hydroxylated α-cristobalite SiO$_2$(101) surface with a single-silanol density of 4.9 OH/nm², etch step (*CH2)2(*O)SiF + HF(g) → (*CH2)(*O)SiF2 + *CH3 (HF breaking the Si-C back bond; CH2 in place of two of the site's O neighbours), A = 1.63 nm² per surface cell by transition-state theory on HSE06-D3(BJ)//r2SCAN+rVV10 (remark: r2SCAN+rVV10 missed its lab check on barriers) => log10 of the rate of crossing the barrier in s⁻¹ (from the gas at 1 Torr, per free site, 25 °C) -25.2, log10 of the rate of crossing the barrier in s⁻¹ (from the gas at 1 Torr, per free site, 250 °C) -13.3, log10 of the rate of crossing the barrier in s⁻¹ (from the gas at 1 Torr, per free site, 600 °C) -7.0, log10 of the rate constant of crossing the barrier in s⁻¹ (from the adsorbed state, 25 °C) -25.1, log10 of the rate constant of crossing the barrier in s⁻¹ (from the adsorbed state, 250 °C) -9.1, log10 of the rate constant of crossing the barrier in s⁻¹ (from the adsorbed state, 600 °C) -0.6
Si0.5Ge0.5(100)-(2×1), with one H on each dimer atom, etch step (*Si)2GeF2 + HF(g) → (*Si)GeF3 + *SiH (HF breaking the Ge-Si back bond; once the site has reacted with 1 HF), at a site where one Ge atom starts bonded to F at 1.74, F at 1.76, Si at 2.39, Si at 2.39 Å, 1.22 nm² cell by transition-state theory on RPBE//r2SCAN+rVV10 (remark: r2SCAN+rVV10 missed its lab check on barriers; one random arrangement of the alloy) => log10 of the rate of crossing the barrier in s⁻¹ (from the gas at 1 Torr, per free site, 25 °C) -25.5, log10 of the rate of crossing the barrier in s⁻¹ (from the gas at 1 Torr, per free site, 250 °C) -13.3, log10 of the rate of crossing the barrier in s⁻¹ (from the gas at 1 Torr, per free site, 600 °C) -6.7
otherwise H-covered Si(001)-2×1 with rebonded SB steps, reaction H2Se(g) → SeH* + H* (dissociative adsorption) at two neighbouring rebonded atoms at a step's foot (bare Si and bare Si), 4.73 nm² cell by transition-state theory on RPBE//r2SCAN+rVV10 (remark: r2SCAN+rVV10 missed its lab check on barriers) => log10 of the rate of crossing the barrier in s⁻¹ (from the gas at 1 Torr, per free site, 400 °C) 2.4, log10 of the rate of crossing the barrier in s⁻¹ (from the gas at 1 Torr, per free site, 600 °C) 2.5, log10 of the rate of crossing the barrier in s⁻¹ (from the gas at 1 Torr, per free site, 800 °C) 2.7, log10 of the rate of crossing the barrier in s⁻¹ (from the gas at 1 Torr, per free site, 1000 °C) 2.8